formula & system & method & remark & log10 of the backward rate constant in site⁻¹ s⁻¹ at 300 °C and unit coverages \\
\hline
the reaction O2* → 2 O* on Ru(10-15) precovered with 1.2 dmbd per nm² & 1.69 nm² cell, dmbd: 2,3-dimethylbutadiene & harmonic transition-state theory on RPBE//rev-vdW-DF2 & - & -17.5 \\
reaction Rh(cod)(Cp)* + O* → Rh(cyclo[CCHCHCHCH])(cod)* + OH* on Rh(100) & cod: 1,5-cyclooctadiene & harmonic transition-state theory on rev-vdW-DF2 & this method missed its lab check on barriers; an adsorbate's ring lies on the surface, and has nearly left its metal & -13.9 \\
H$_{2}$O$_{2}$* → 2 OH* step on the Mo(110) surface at an EtCp precoverage of 2.3 per nm² & periodic surface cell of 1.75 square nanometres & harmonic transition-state theory on r2SCAN+rVV10//rev-vdW-DF2 & the same calculation in rev-vdW-DF2 missed its lab check on clean surfaces' barriers; no saddle, as the path falls straight to the products & -35.7 \\